DFT results

Within HSE06 hybrid DFT, W2IrRh3Al2 (space group I4mm) is found to have a density of states within about 0.4 eV of the Fermi level of 0.201 states/eV per atom, a shear modulus (Hill average) of 168.3 GPa, a Young's modulus (Hill average) of 421.2 GPa, a highest zone-centre vibration of the computed cell of 382.9 cm⁻¹, an energy of mixing from WRh2Al and WIr2Al in the P4/mmm structure of -5.267 meV/atom and a Poisson's ratio (Hill average) of 0.252.
ZnAl3Mn4 (space group I4/mmm) was studied in r2SCAN meta-GGA, where its volume equals 13.6 Å³ per atom.
CoScH3(100) (space group Cmcm) (5.2 Å film) was studied in PET-OMat-S (machine-learned potential), where its surface energy equals 1.47 J/m².
Within HISS+SOC, Mo2C(010) (space group Pnnm) (5.2 Å film) (remark: doubtful: it includes the strain energy of another functional's geometry) is found to have a surface energy of 3.41 J/m².
Within DFT (PBEsol), BiZrHf(010) (space group Pnma) (7.8 Å film) is found to have a calculated band gap of 0.00 eV.
Within DFT (PBEsol), the neutral niobium vacancy (site 7 of 7) in W3Nb13 (space group Amm2) (32-atom cell, Nb-rich) is found to have a defect formation energy of 3.00 eV.
Arsenic substituting for sulfur (next to 3 Sn) in Sn3ZrS4Se4 (space group C2/m) (25% As) was studied in DFT (PBEsol), where its density of states within about 0.4 eV of the Fermi level equals 0.343 states/eV per atom.
La substituting for Mo in MoN (space group P3m1) (1 in 18) was studied in DFT (PBEsol), where its density of states within about 0.4 eV of the Fermi level equals 0.543 states/eV per atom.
Within PET-OMAD-S (machine-learned potential), a neutral Ru vacancy in SrLaRu2Si2 (space group P4mm) (24-atom cell, from the pure elements) is found to have a defect formation energy of 2.18 eV.
W substituting for Nb in MgNb2Ir2 (space group P4/mbm) (1 in 12) was studied in vdW-DF3-opt2 (remark: doubtful: it includes the strain energy of another functional's geometry), where its substitution energy equals 0.87 eV.
Within DFT (PBEsol), CuPt3La4 (space group Pmm2) is found to have a density of states within about 0.4 eV of the Fermi level of 0.793 states/eV per atom.
hR24-WB3(10-10) (7.5 Å film) was studied in r2SCAN meta-GGA, where its work function equals 5.52 eV.
Within r2SCAN meta-GGA, GaCoMo(110) (space group F-43m) (11.8 Å film) is found to have a surface energy of 2.72 J/m².
Y2Pt6P (space group C2/m) was studied in HSEsol, where its bulk modulus equals 195 GPa.
La2MgCa(110) (space group P4/mmm) (5.7 Å film) was studied in DFT (PBEsol) (remark: doubtful), where its density of states within about 0.2 eV of the Fermi level equals 1.358 states/eV per atom.
OsTe2 (space group Pnnm) was studied in SCAN, where its calculated smallest direct gap equals 1.109 eV.
The neutral bismuth vacancy in BiNa2SbTe4 (space group P2/m) (32-atom cell, from the pure elements) was studied in optB86b-vdW (remark: doubtful: it includes the strain energy of another functional's geometry), where its defect formation energy equals 3.23 eV.
The neutral oxygen vacancy (site 3 of 3) in Cr2Si2O7 (space group C2/m) (33-atom cell) was studied in BEEF-vdW (remark: not the ground state), where its net spin moment of the cell equals 18 μB and its largest spin moment on one atom equals 3.094 μB.
Carbon substituting for nitrogen (next to 4 Ti and 2 Zr) in ordered Zr0.25Ti0.75N (space group I4/mmm) (1 in 16) was studied in DFT (PBEsol), where its density of states within about 0.4 eV of the Fermi level equals 0.403 states/eV per atom.
Within DFT (PBEsol), Cu5Pt6Sb(001) (space group Immm) (11.9 Å film) is found to have a surface energy of 2.20 J/m².
Rb2ScAgF6 (space group R-3) was studied in DFT (PBEsol), where its calculated widest gap near the Fermi level equals 3.190 eV and its calculated gap between filled and empty levels equals 3.190 eV.
ordered BaMg0.5Zn0.5Ge (space group C2/m) was studied in r²SCAN+D3(BJ)-ATM (remark: doubtful: it includes the strain energy of another functional's geometry), where its energy of formation equals -0.56 eV per atom.
Within HSE06 hybrid DFT, TiEuO3Cl(110) (space group C2/m) (10.7 Å film) is found to have a largest spin moment on one atom of 5.951 μB.
CoGe(001) (space group Pnma) (6.0 Å film) was studied in DFT-LDA (remark: doubtful: it includes the strain energy of another functional's geometry), where its surface energy equals 2.16 J/m².
ordered MoRh6Sn0.5Ge0.5 (space group I4/mmm) was studied in r2SCAN meta-GGA, where its energy of formation equals -0.29 eV per atom.
Silicon substituting for germanium in GaBaGe (space group P6_3/mmc) (25% Si) was studied in DFT (PBEsol), where its density of states within about 0.4 eV of the Fermi level equals 0.482 states/eV per atom.
Within r²SCAN+SOC, the (100) surface of PdAu (space group Pmma) (11.7 Å film) is found to have a density of states within about 0.2 eV of the Fermi level of 0.754 states/eV per atom.
Within DFT (PBEsol), SnPbSSe (space group P2_1/m) is found to have an energy of formation of -0.50 eV per atom.
WCoPt (space group Imm2) was studied in DFT-LDA (remark: doubtful: it includes the strain energy of another functional's geometry), where its energy of formation equals -0.20 eV per atom.
Gold substituting for palladium (site 1 of 4) in Ag2Pd9Nb (space group P4/mmm) (1 in 18) was studied in SCAN+rVV10 (remark: doubtful: it includes the strain energy of another functional's geometry), where its substitution energy equals 0.22 eV.
Within SevenNet-0 (machine-learned potential), ScGaO3 (space group P63/mmc) is found to have a volume of 12.0 Å³ per atom.
Al2ZnW(100) (space group I-4m2) (3.7 Å film) was studied in SCAN+rVV10 (remark: doubtful: it includes the strain energy of another functional's geometry), where its surface energy equals 2.51 J/m².